Calculated properties

Q: What does r2SCAN+D4 give for Bi4As2Se3 (P-3m1, no. 164)?
A: The bulk modulus B_0 is 39 GPa.

Task: estimate the r2SCAN result for intermetallic Mn2Co3Ga (Cmmm, no. 65).
Answer: bulk modulus B_0 165 GPa

Task: estimate the r2SCAN+rVV10 result for CaBiSiO4Cl (P2/c, no. 13).
Answer: bulk modulus B_0 104 GPa

Task: estimate the r2SCAN result for Ba2GaSbO6 (Fm-3m, no. 225).
Answer: bulk modulus B_0 159 GPa